We ran r2SCAN+D3(BJ) on an ultrathin sheet of Hf2ZrTiTe8 (C2/m, monoclinic) (2-layer slab) and found that its cleavage energy is 0.4 J/m².